Computed values

crystal  system  functional  remark  result
O(2×2)/Ru(0001) surface with hcp-site O at 1/4 ML coverage  surface Ru atom (bonded to 9 Ru, and to O and C of the adsorbate; 1.2 Å below the adsorbate-free surface's top heavy atom; one of 3 alike) beside intact adsorbed tricarbonyl(1,3-cyclohexadiene)ruthenium, adsorbed at a surface density of 0.99 × 10¹⁴ per cm²  PBEsol ΔSCF on r2SCAN+rVV10 geometries  its lab check passed, but had no case like this  Ru 3d5/2 BE (vs. E$_{F}$, one-point calibration to experiment) 279.85 eV; Ru 3d5/2 binding energy shift relative to the substrate peak -0.14 eV
pristine RuAl(110)  surface Ru atom (bonded to 6 Al and 4 Ru, and to N and Sn of the adsorbate; 0.2 Å above the adsorbate-free surface's top heavy atom; one of 2 alike) beside intact adsorbed Sn(NMe2)4, adsorbed at a surface density of 1.00 × 10¹⁴ per cm²  RPBE ΔSCF on r2SCAN+rVV10 geometries  its lab check passed, but had no case like this; partly dissociated, with a bond stretched by over 18%; its calibration, in a metal, may not carry over; at best metastable, as a reacted form is lower  Ru 3d5/2 BE (vs. E$_{F}$, one-point calibration to experiment) 279.12 eV